Calculations on Ga$_{2}$S$_{2}$Se in Imm2, No. 44 with HSE06@PBE yield a calculated minimum direct band gap of 1.516 eV.
With GLLB-SC, we obtain for a (10$\bar{1}$0)-oriented surface of Sc$_{2}$GaN$_{3}$ in P$\bar{3}$m1, No. 164 (10.8 Å thick) a calculated minimum direct band gap of 2.812 eV.
Calculations on a (11$\bar{2}$0)-oriented surface of ordered Sn$_{0.5}$Si$_{0.5}$C in P3m1, No. 156 (6.7 Å thick) with GGA-PBEsol yield a calculated minimum direct band gap of 0.942 eV.
With r²SCAN, we obtain for a (0001)-oriented surface of InCu$_{3}$O$_{2}$ in R$\bar{3}$m, No. 166 (13.0 Å thick) a calculated minimum direct band gap of 0.405 eV.